{"compound": "Co", "space_group": "No. 194", "system": "cleavage along a (0001) plane decorated with H interstitials, 6.37 H atoms/nm² (1 per 3 primitive surface cells), charge-neutral supercell, cleaved between atomic layers 1.98 Å apart", "method": "DFT (PBEsol)", "remark": "not checked against measurements", "change in the rigid work of separation per H atom (from the pure crystal's) [eV]": -0.63, "peak traction (in rigid separation) [GPa]": 33.8, "relative change in the peak traction (from the pure crystal's) [%]": -7.2}